Sr<sub>2</sub>PtZn<sub>7</sub> (#21), Al<sub>Zn</sub> (site 4 of 5), 1 in 21 | r2SCAN+rVV10 (remark: doubtful: it includes the strain energy of another functional's geometry) | substitution energy E<sub>sub</sub> -0.02 eV
BaScSi (#129), Pb<sub>Si</sub>, 1 in 8 | GGA-PBEsol | substitution energy E<sub>sub</sub> 0.23 eV
YAlO3 (Pnma), La substituting for Y, 1 in 8 | r²SCAN | substitution energy E<sub>sub</sub> 0.60 eV
BaAg<sub>4</sub>As<sub>2</sub> (#136), Se<sub>As</sub>, 1 in 8 | rev-vdW-DF2 (remark: doubtful: it includes the strain energy of another functional's geometry) | substitution energy E<sub>sub</sub> -0.73 eV
Li3SrTa4O12 (Im-3), Zn substituting for Li, 1 in 6 | GGA-PBEsol | substitution energy E<sub>sub</sub> 3.34 eV
Zr<sub>3</sub>Sb<sub>4</sub> (#139), Sc<sub>Zr</sub> (14-fold site), 1 in 15 | PET-OMat-S (machine-learned potential) | substitution energy E<sub>sub</sub> -0.07 eV
HHgOF (#19), N<sub>O</sub>, 1 in 8 | LDA (remark: doubtful: it includes the strain energy of another functional's geometry) | substitution energy E<sub>sub</sub> 3.64 eV
RuCoCu<sub>2</sub> (#123), Pt<sub>Co</sub>, 1 in 9 | PET-OMat-S (machine-learned potential) | substitution energy E<sub>sub</sub> -0.66 eV
WPd12 (Im-3), Co substituting for Pd, 1 in 24 | PET-OMat-S (machine-learned potential) | substitution energy E<sub>sub</sub> 0.50 eV
Ba4Ir2O9 (P-3m1), Br substituting for O (5-fold site), 1 in 18 | r²SCAN | substitution energy E<sub>sub</sub> 1.12 eV
stannite Ag<sub>2</sub>CdGeSe<sub>4</sub>, Hg<sub>Ag</sub>, 1 in 8 | GGA-PBEsol | substitution energy E<sub>sub</sub> 0.30 eV
K<sub>2</sub>AgSb (#63), Zn<sub>Ag</sub>, 1 in 8 | LDA (remark: doubtful: it includes the strain energy of another functional's geometry) | substitution energy E<sub>sub</sub> 0.67 eV